Computed values

Calculations on ordered TaSe1.5S1.5 (Pm) with r²SCAN+D3(BJ) yield an avg. distance from Se to its 3 NNs of 2.615 Å and an avg. distance from S to its 3 NNs of 2.530 Å.

With r²SCAN+D3(BJ), we obtain for VSn2TaTe7Se (Pm) an avg. distance from Se to its 3 NNs of 2.665 Å and an avg. distance from Te to its 3 NNs of 2.863 Å.

Calculations on SnGe3S2TeSe (Cm) with DFT-PBEsol yield an avg. distance from Se to its 3 NNs of 2.665 Å and an avg. distance from Te to its 3 NNs of 2.807 Å.

With DFT-r2SCAN, we obtain for ordered Pt2AgSe2.5S0.5 (Cm) an avg. distance from Se to its 3 NNs of 2.484 Å and an avg. distance from S to its 3 NNs of 2.369 Å.

With rev-vdW-DF2, we obtain for ordered ZnGa2Se2.5S1.5 (Pm) an avg. distance from Se to its 3 NNs of 2.512 Å and an avg. distance from S to its 3 NNs of 2.377 Å.

With r²SCAN+rVV10, we obtain for Ti2MnSeS5 (Cm) an avg. distance from Se to its 3 NNs of 2.507 Å and an avg. distance from S to its 3 NNs of 2.399 Å.

Calculations on the hafnium zirconium tin selenide Hf2ZrSnSe8 (C2/m) with r²SCAN+rVV10 yield an avg. distance from Se to its 3 NNs of 2.691 Å.

With HSE06+D3, we obtain for Ag2SeS3Ta2O14 (Pm) an avg. distance from Se to its 3 NNs of 1.704 Å and an avg. distance from S to its 3 NNs of 1.534 Å.

Calculations on ordered SnSTe0.75Se0.25 (Pm) with r²SCAN+D3(BJ) yield an avg. distance from Se to its 3 NNs of 2.722 Å and an avg. distance from Te to its 3 NNs of 2.890 Å.

With DFT-HSE06, we obtain for ordered AgSe0.5S1.5 (Cc) an avg. distance from Se to its 3 NNs of 2.189 Å.

Calculations on NbW2S3Se3 (Cm) with r²SCAN+D3(BJ) yield an avg. distance from Se to its 3 NNs of 2.556 Å.

Calculations on NbTeSe (Cm) with r²SCAN+D3(BJ) yield an avg. distance from Se to its 3 NNs of 2.595 Å and an avg. distance from Te to its 3 NNs of 2.802 Å.

Calculations on the hafnium selenide Hf5Se8 (C2/m) with DFT-r2SCAN yield an avg. distance from Se to its 3 NNs of 2.681 Å.

With r²SCAN+D3(BJ), we obtain for Pt4S6TeSe (Cm) an avg. distance from Se to its 3 NNs of 2.491 Å and an avg. distance from Te to its 3 NNs of 2.621 Å.

With r²SCAN+D3(BJ), we obtain for Bi4TeSeS (P2_1/m) an avg. distance from Se to its 3 NNs of 2.876 Å and an avg. distance from Te to its 3 NNs of 3.051 Å.

Calculations on TiPt3S3Se5 (Cm) with r²SCAN+D3(BJ) yield an avg. distance from Se to its 3 NNs of 2.536 Å.

With r²SCAN+rVV10, we obtain for Co3NiSe7S (Cm) an avg. distance from Se to its 3 NNs of 2.359 Å and an avg. distance from S to its 3 NNs of 2.240 Å.

Calculations on ordered Bi2Se1.25S0.25Te1.5 (Pm) with rev-vdW-DF2 yield an avg. distance from Se to its 3 NNs of 3.015 Å and an avg. distance from S to its 3 NNs of 3.022 Å.

Calculations on HfZrVTe2Se4 (P1) with r²SCAN+D3(BJ) yield an avg. distance from Se to its 3 NNs of 2.626 Å.

Calculations on ordered Cd2SnSe1.5S2.5 (Pm) with DFT-HSE06 yield an avg. distance from Se to its 3 NNs of 2.617 Å and an avg. distance from S to its 3 NNs of 2.507 Å.

With r²SCAN+D3(BJ), we obtain for Nb2WSe4S2 (Cm) an avg. distance from Se to its 3 NNs of 2.612 Å and an avg. distance from S to its 3 NNs of 2.426 Å.

Calculations on ordered TaPbSe0.25S1.75 (Cm) with DFT-r2SCAN yield an avg. distance from Se to its 3 NNs of 2.588 Å and an avg. distance from S to its 3 NNs of 2.477 Å.

Calculations on La5NO2Se4 (C2/m) with DFT-r2SCAN yield an avg. distance from Se to its 3 NNs of 3.059 Å.

With rev-vdW-DF2, we obtain for ordered Ga0.5Al0.25In0.25Te0.125Se0.375S0.5 (Cm) an avg. distance from Se to its 3 NNs of 2.489 Å and an avg. distance from Te to its 3 NNs of 2.634 Å.